Simulation summary

BEEF-vdW predicts that the (100) surface of In4GeS3 [I4/mmm] (11.2 Å film) has a mean density of states in a window of roughly ±0.2 eV centred on E_F of 0.237 states/eV per atom.
r²SCAN+SOC gives W4PtCuAl10 [I4/mmm] a mean density of states in a window of roughly ±0.4 eV centred on E_F of 0.290 states/eV per atom.
DFT-HSE06 gives the (110) surface of NbIrCuAl [#216] (6.5 Å thick) (remark: doubtful) a work function Φ of 4.53 eV.
vdW-DF3-opt2 predicts that Au substituting for Ta in C40 TaSi2 [P6422] (5.56% Au) has a mean density of states in a window of roughly ±0.4 eV centred on E_F of 0.307 states/eV per atom.
DFT-r2SCAN gives a neutral Ga vacancy (next to 5 Au) in YAu3Ga2 [P-1] (24-atom cell, from the pure elements) (remark: doubtful: it includes the strain energy of another functional's geometry) an energy of formation of 0.96 eV.
DFT-HSE06 gives Si-site Ir in orthorhombic magnesium silicon nitride [#33] (on 1 of 8 sublattice sites) an a of 5.351 angstrom, a lattice constant b of 6.444 angstrom, a lattice parameter c of 5.041 angstrom, an average of the 4 shortest interatomic distances from the doping site of 1.965 angstrom and a relative change in mean atomic volume of 2.771 %.
DFT-PBEsol gives neutral antisite Ir on the Sc sublattice (14-fold site) in Sc3Ir2Zn [#123] (24-atom host supercell) a mean density of states in a window of roughly ±0.4 eV centred on E_F of 0.471 states/eV per atom.
vdW-DF3-opt2 predicts that the (101) surface of AgCu3 [P4/nmm] (8.0 Å film) has a work function Φ of 4.74 eV.